Formula; Functional; Remark; Result
I4/mmm Nd2O2Te(101) on Pmn21 Cu2MgSiSe4(010); r2SCAN+rVV10; -; "work of separation 0.620 J m⁻²; minimum interfacial distance 1.94 Å; interface dipole potential -1.08 eV"
P42/mnm MoO2(101) on R-3m As(0001); r2SCAN+rVV10; -; "work of separation 0.866 J m⁻²; minimum interfacial distance 2.60 Å"
Fm-3m LaBi(100) on Fd-3m YRh2(100); r2SCAN+rVV10; -; "work of separation 1.99 J m⁻²; minimum interfacial distance 2.58 Å; work function of LaBi minus that of YRh2 -0.487 eV"
cubic Ca(111) on tetragonal Zr9S2(001), lattice match 3; r2SCAN+rVV10; -; "work of separation 1.91 J m⁻²; minimum interfacial distance 3.03 Å; work function of Ca minus that of Zr9S2 -0.422 eV"
cubic LaRh2(110) on tetragonal CuAlSe2(110); r2SCAN+rVV10; this method failed a lab check: work of separation; work of separation 1.87 J m⁻²
trigonal Ge2As2Te5(0001) on tetragonal BaS3(101), lattice match 2; r2SCAN+rVV10; -; "work of separation 0.355 J m⁻²; minimum interfacial distance 3.27 Å; interface dipole potential 0.283 eV"
rhombohedral NaInSe2(10-14) on tetragonal PbClF(001); r2SCAN+rVV10; -; "work of separation 0.581 J m⁻²; minimum interfacial distance 2.67 Å; interface dipole potential -0.417 eV"
cubic Ge(100) on cubic RbCl(100); r2SCAN+rVV10; -; "work of separation 0.260 J m⁻²; minimum interfacial distance 2.50 Å; interface dipole potential 1.29 eV"
cubic TiN(100) on body-centered cubic V(100); r2SCAN+rVV10; -; "work of separation 4.77 J m⁻²; minimum interfacial distance 1.95 Å; work function of TiN minus that of V -1.06 eV"
TaN(11−20) (ε-TaN structure) covered by Pb(111); r2SCAN+rVV10; -; "work of separation 0.820 J m⁻²; W_adh (upper limit 2 × metal surface energy) 0.817 J m⁻²; equilibrium wetting angle θ_eq 41.0 degrees; interfacial spacing d 2.60 Å"
body-centered cubic Ta(110) on CrB-type TaB(010); r2SCAN+rVV10; -; "work of separation 5.60 J m⁻²; minimum interfacial distance 2.15 Å; work function of Ta minus that of TaB 0.0582 eV"
cubic GeTe(100) on cubic AlP(100), lattice match 2; r2SCAN+rVV10; -; "work of separation 0.937 J m⁻²; minimum interfacial distance 2.32 Å; interface dipole potential -0.530 eV"
Fm-3m NaF(100) on P63/mmc MoTe2(0001); r2SCAN+rVV10; -; "work of separation 0.260 J m⁻²; minimum interfacial distance 3.31 Å; interface dipole potential -0.00431 eV"
orthorhombic Ta5B6(111) on cubic YPt3(100); r2SCAN+rVV10; -; "work of separation 4.59 J m⁻²; minimum interfacial distance 2.09 Å; work function of Ta5B6 minus that of YPt3 -0.814 eV"
3C-Ag(111) on orthorhombic GeAsSe(001), lattice match 2; r2SCAN+rVV10; this method failed a lab check: work of separation; work of separation 0.637 J m⁻²
cubic ZnTe(110) on cubic ZrO2(110); r2SCAN+rVV10; -; "work of separation 0.750 J m⁻²; minimum interfacial distance 1.86 Å; interface dipole potential 1.42 eV"
bct In(001) on half-Heusler DyNiSb(110); r2SCAN+rVV10; this method failed a lab check: work of separation; work of separation 1.46 J m⁻²
Fm-3m CaF2(110) on Pm-3m CsBr(110); r2SCAN+rVV10; -; "work of separation 0.316 J m⁻²; minimum interfacial distance 2.99 Å; interface dipole potential 0.160 eV"
hexagonal Zr(10-10) on wurtzite-stannite Cu2HgSiSe4(110); r2SCAN+rVV10; this method failed a lab check: work of separation; work of separation 2.66 J m⁻²
CrB-type NiB(110) on scheelite-type CaWO4(001); r2SCAN+rVV10; this method failed a lab check: work of separation; work of separation 0.619 J m⁻²
ilmenite-type CaSnO3(01-12) on tetragonal LaOF(001); r2SCAN+rVV10; -; "work of separation 1.79 J m⁻²; minimum interfacial distance 2.07 Å; interface dipole potential -1.67 eV"
hexagonal Mg(0001) on orthorhombic ScGe2(010), lattice match 3; r2SCAN+rVV10; -; "work of separation 2.25 J m⁻²; minimum interfacial distance 2.74 Å; work function of Mg minus that of ScGe2 -1.32 eV"
rock-salt NbN(100) on hexagonal MoS2(0001); r2SCAN+rVV10; this method failed a lab check: work of separation; work of separation 0.843 J m⁻²
hexagonal Pr(0001) on cubic PrH2(111); r2SCAN+rVV10; -; "work of separation 1.38 J m⁻²; minimum interfacial distance 2.37 Å; work function of Pr minus that of PrH2 0.458 eV"
Cu(111) on Y2SiO5(001) (X2 oxyorthosilicate structure); r2SCAN+rVV10; this method failed a lab check: a work of adhesion's change between two substrates; "work of separation 0.910 J m⁻²; W_adh (upper limit 2 × metal surface energy) 0.912 J m⁻²; equilibrium wetting angle θ_eq 121 degrees"
hexagonal NbN(10-10) on A15 W(110); r2SCAN+rVV10; -; "work of separation 3.94 J m⁻²; minimum interfacial distance 1.95 Å; work function of NbN minus that of W 0.686 eV"
Pnma LaInO3(100) on I-42d CuInSe2(110); r2SCAN+rVV10; -; "work of separation 1.04 J m⁻²; minimum interfacial distance 2.05 Å; interface dipole potential -0.968 eV"
hexagonal C(0001) on tetragonal Sr4P2O(101); r2SCAN+rVV10; this method failed a lab check: work of separation; work of separation 0.468 J m⁻²
I4/mmm In(001) on P6222 TaGe2(10-10); r2SCAN+rVV10; -; "work of separation 1.83 J m⁻²; minimum interfacial distance 2.84 Å; work function of In minus that of TaGe2 0.0783 eV"
Pnma Ni3B(010) on Im-3m W(110), fit 2; r2SCAN+rVV10; -; "work of separation 5.66 J m⁻²; minimum interfacial distance 2.36 Å; work function of Ni3B minus that of W -0.135 eV"
orthorhombic TaVO5(101) on tetragonal SnO2(101), lattice match 2; r2SCAN+rVV10; -; "work of separation 1.42 J m⁻²; minimum interfacial distance 1.77 Å; interface dipole potential 0.208 eV"
I4/mmm In(101) on P4mm BaTiO3(100); r2SCAN+rVV10; this method failed a lab check: work of separation; work of separation 0.754 J m⁻²